Simulation summary

According to scalar-relativistic CCSD(T), a single gas-phase pair of neutral Ar and Zr atoms (unrestricted formalism, lowest electronic state obtained) (remark: unlike r2SCAN's) has a Nα − Nβ at R = 1 Å of 0.00, a Nα − Nβ at R = 1.2 Å of 2, a Nα − Nβ at R = 1.3 Å of 2, a Nα − Nβ at R = 1.4 Å of 2, a Nα − Nβ at R = 1.5 Å of 2 and a Nα − Nβ at R = 2.2 Å of 2.